Computed values

When CaGa2Br8 in C2/m, monoclinic is calculated with r2SCAN+rVV10, the hole mass along the b-axis is 1.8 m_0, the mh* normal to the bc plane is 8.1 m_0 and the hole effective mass along the c axis is 12 m_0.
When NaAg2F3 in Pmmn, orthorhombic is calculated with DFT (r2SCAN), the hole effective mass along the c axis is 1.1 m_0, the a-axis hole mass mh,a is 5.4 m_0 and the hole mass along the b-axis is 18 m_0.
When Na3Cd2OsO6 in C2/m is calculated with DFT (r2SCAN), the hole mass along the b-axis is 1.7 m_0, the a-axis hole mass mh,a is 4.6 m_0 and the effective mass of holes along c* is 28 m_0.
We ran r2SCAN+U+rVV10 on CsZnVCl6 in C2, monoclinic and found that its hole mass along the b-axis is 11 m_0 and its hole band mass in a direction inclined at 18° to [100] is 26 m_0.
We ran r2SCAN+rVV10 on Cs3Sb2Br6Cl3 in P-3m1, trigonal and found that its effective hole mass parallel to the ab plane is 2.0 m_0 and its hole effective mass along the c axis is 0.41 m_0.
When Ba2As2S5 in Pca21, orthorhombic is calculated with r2SCAN+rVV10, the a-axis hole mass mh,a is 0.64 m_0, the hole mass along the b-axis is 1.9 m_0 and the hole effective mass along the c axis is 2.0 m_0.
When NaTiVO5 in C2/c, monoclinic is calculated with DFT (r2SCAN), the hole band mass in a direction inclined at 13° to [001] is 1.3 m_0, the hole mass along the b-axis is 5.3 m_0 and the valence-band hole effective mass at an angle of 13° to the reciprocal axis a* is 12 m_0.
When ordered Rb0.5Na0.5FeI4 in P-3, trigonal is calculated with r2SCAN+U+rVV10, the effective hole mass parallel to the ab plane is 3.7 m_0 and the hole effective mass along the c axis is 5.1 m_0.
When Rb3AlSe3 in C2/m is calculated with r2SCAN+rVV10, the hole mass along the b-axis is 2.7 m_0, the valence-band hole effective mass at an angle of 2° to the reciprocal axis a* is 3.9 m_0 and the hole band mass in a direction inclined at 2° to [001] is 7.7 m_0.
We ran DFT (r2SCAN) on SrCoHf2N4 in Cmcm, orthorhombic and found that its hole effective mass along the c axis is 1.8 m_0, its hole mass along the b-axis is 3.7 m_0 and its a-axis hole mass mh,a is 4.6 m_0.
We ran r2SCAN+rVV10 on MnInAlSe4 in I-4, tetragonal and found that its effective hole mass parallel to the ab plane is 2.9 m_0 and its hole effective mass along the c axis is 2.4 m_0.
When Zn2(BO3)Br in R-3c, rhombohedral is calculated with DFT (r2SCAN), the effective hole mass parallel to the ab plane is 8.7 m_0 and the hole effective mass along the c axis is 6.2 m_0.
We ran DFT (r2SCAN) on Na3NpZr2N6 in C2/m, monoclinic and found that its valence-band hole effective mass at an angle of 15° to the reciprocal axis a* is 1.9 m_0, its hole mass along the b-axis is 2.0 m_0 and its hole band mass in a direction inclined at 15° to [001] is 3.7 m_0.
We ran r2SCAN+rVV10 on Mg2GeSe4 in I-42m and found that its effective hole mass parallel to the ab plane is 1.1 m_0 and its hole effective mass along the c axis is 0.40 m_0.
We ran DFT (r2SCAN) on CsGdMo2O8 in P2/c, monoclinic and found that its hole effective mass along the c axis is 2.0 m_0 and its hole mass along the b-axis is 4.2 m_0.
When CsCuSc2S4 in Cmcm, orthorhombic is calculated with DFT (r2SCAN), the a-axis hole mass mh,a is 1.0 m_0, the hole effective mass along the c axis is 2.4 m_0 and the hole mass along the b-axis is 3.1 m_0.
When laffittite (AgHgAsS3) is calculated with DFT (r2SCAN), the hole effective mass along [10−1] is 0.85 m_0, the effective mass of holes in a direction inclined at 10° to [101] is 1.4 m_0 and the hole mass along the b-axis is 2.9 m_0.
We ran DFT (r2SCAN) on LiZnP3O9 in P212121, orthorhombic and found that its a-axis hole mass mh,a is 7.8 m_0, its hole effective mass along the c axis is 16 m_0 and its hole mass along the b-axis is 20 m_0.
When GdMn3V4O12 in R-3 is calculated with r2SCAN+U, the effective hole mass parallel to the ab plane is 9.2 m_0 and the hole effective mass along the c axis is 6.3 m_0.
We ran DFT (r2SCAN) on KBaInF6 in P-31c, trigonal and found that its effective hole mass parallel to the ab plane is 17 m_0 and its hole effective mass along the c axis is 5.2 m_0.
When RbCdPuTe3 in Cmcm, orthorhombic is calculated with r2SCAN+rVV10, the hole effective mass along the c axis is 0.33 m_0, the a-axis hole mass mh,a is 0.85 m_0 and the hole mass along the b-axis is 1.5 m_0.
When BaCdOSe in P63mc, hexagonal is calculated with r2SCAN+rVV10, the effective hole mass parallel to the ab plane is 0.92 m_0 and the hole effective mass along the c axis is 2.4 m_0.
When Dy2TmN3 in P-3m1, trigonal is calculated with DFT (r2SCAN), the effective hole mass parallel to the ab plane is 0.46 m_0 and the hole effective mass along the c axis is 0.49 m_0.
When CaB4Se7 in Pmn21, orthorhombic is calculated with DFT (r2SCAN), the hole effective mass along the c axis is 0.74 m_0, the hole mass along the b-axis is 1.9 m_0 and the a-axis hole mass mh,a is 5.5 m_0.